[DFT (PBE)] intermetallic LiSc₂Ag (Fm3̄m): mean atomic volume = 20.2 Å3/atom
[r²SCAN+rVV10] cesium lanthanum tin selenide (CsLaSnSe₄) (P2₁): mean atomic volume = 33.9 Å3/atom
[DFT (PBE)] intermetallic ScIr₄Al₈ (I4/mmm): mean atomic volume = 15.7 Å3/atom
[r²SCAN+rVV10] HgTlSi₇As (P3m1): mean atomic volume = 22.9 Å3/atom